Computed values

Si on Al's site near the interface of amorphous Al2O3 on amorphous InGaZn4O7, 5.2 Å into the amorphous Al2O3 from interface 1, at a site bonded to 4 O / TASK (remark: one site in one model; shallow levels aren't counted) / thermodynamically stable charge state for all Fermi levels in the gap of amorphous InGaZn₄O₇ 1 e
(0001) surface of β-Si₃N₄ with 6.0 NH₂ nm⁻² and 6.0 NH nm⁻², etch step ClF3(g) → ClF2 (near the surface, with no covalent bond to it) + F (held as an anion, near the surface but with no covalent bond to it), with none of the surface's bonds parted (the first reaction of ClF3 near the Si-N back bond (to *NH) of (*N)2(*NH)SiF), simulation cell with a 1.50 nm² cross-section parallel to the surface / r2SCAN+rVV10 (remark: the gas has taken charge in one state, which semilocal DFT tends to put too low) / ZPVE correction to ΔE_rxn (product relative to separated reactants) -0.04 eV
amorphous Ga-Zn oxide (Ga:Zn = 1:1), O atom (of a hydroxyl; neighbours Ga at 1.83 Å (which has 4 O), Ga at 1.92 Å (5 O); H at 1.013 Å; 1.01 Å from the defect) at interstitial H (charge +1; as a hydroxyl; nearest metals Zn at 2.5 Å, Ga at 2.5 Å, Ga at 2.5 Å, Ga at 2.6 Å and Zn at 2.8 Å), 1 eV broadening, energy scale calibrated to ZnO's measured peak / LAK with a full core hole on r2SCAN geometries (remark: such values missed their lab check; a learned potential made the glass; includes a lasting rearrangement of the glass) / oxygen K-edge XAS onset (0.25 Mb cross-section threshold) 533.97 eV / O K-edge XAS intensity-weighted average energy (IWAE, 528–548 eV) 540.08 eV / photon energy of the 1st of 3 absorption maxima at the oxygen K edge 535.5 eV / energy position of oxygen K-edge XANES peak 2 of 3 539.3 eV / energy of the 3rd of 3 peaks in the O K-edge XAS spectrum 541.5 eV
activated complex through which SiH₃N(CH₃)₂ and SiF₄ exchange ligands in the gas phase to form SiH₂FN(CH₃)₂ and SiHF₃, S = 0 pathway / ωB97X-D3(BJ) / d(Si–H) of the breaking bond 1.73 Å / Mayer bond order for the Si-H bond being cleaved 0.41 / d(Si–F) of the breaking bond 1.78 Å / Mayer bond order for the Si-F bond being cleaved 0.68 / r(Si–F) for the bond being formed 1.97 Å / Mayer bond order of the forming Si-F bond 0.43
amorphous In-Ga-Zn oxide (In:Ga:Zn = 2:1:3), 36 Zn atoms, defect-free, quenched sample 6 / r2SCAN with semicore states (remark: such values missed their lab check; a learned potential made the glass) / average magnitude of the ⁶⁷Zn quadrupole coupling constant C_Q over all Zn atoms 22.1 MHz / mean zinc-67 quadrupolar coupling magnitude C_Q for the 26 atoms with 4 oxygen nearest neighbours 22.9 MHz / mean zinc-67 quadrupolar coupling magnitude C_Q for the 10 atoms with 5 oxygen nearest neighbours 20.1 MHz
hydrogenated amorphous silicon carbide (SiC:H) with 42% H (modelled as Si40C44H60), reaction Si-Si + HBr → Si-Br + H-Si of one molecule with one Si-Si bond, at one 2.39 Å bond picked as typical, with the attacked Si bonded to 1 H, 2 C and 1 Si, and the leaving Si to 2 C and 2 Si at angles of 95°, 115° and 130° to the bond / PBE0-D3(BJ) on r2SCAN+rVV10 geometries (remark: the glass is a bond-switching model) / computed zone-center band gap of the bare supercell before adding the molecule 4.35 eV / computed zone-center band gap of the supercell with the intact molecule next to the reaction site 4.37 eV / computed cell bandgap at the Γ point after the reaction 4.54 eV
diamond cubic Si in Fd-3m, complex of a substitutional Sn dopant and Cu at an interstitial site, charge 0, spin 1/2, about C2v symmetry, nucleus: Si with 4 Si at 2.36 Å, 4.71 Å from the atom with the most spin, mean of 2 alike / DD-PBE0 on HSE06 geometries (remark: probably depends on the cell's size; the isotropic part lacks core polarization) / A_iso(²⁹Si) -28.1 MHz / anisotropic HF interaction constant b for ²⁹Si (defined by A∥ = a + 2b) -0.33 MHz
product complex of the gas-phase abstraction Ir(MeCp)(chd) + F → Ir(cyclo[C(CH2)CHCHCHCH])(chd) + HF, doublet; chd: 1,3-cyclohexadiene / ωB97X-D3(BJ) / relative entropy at 298 K and 1 bar (vs. separated reactants) -110.4 J/(mol K) / Hirshfeld group charge Q of the atoms originating from the first reactant 0.24 e / Nα − Nβ on the first reactant fragment 1.00